DFT results

- first intermediate in HBr-induced In–Sb bond rupture in water for an In(OH)2(H2O)–SbH2 cluster representing InSb, 3 further explicit waters, etchant at 1 mol/L, its parts already together, a path on which the metal first binds the new group; at this point: with the bond whole and a new group other than water on the metal: B3LYP-D4/C-PCM In–Sb_LG distance (LG: leaving group) 2.783 angstrom, interatomic distance between In and Br in the new bond 2.618 angstrom, angle between the newly formed bond and the leaving-group bond 124 degrees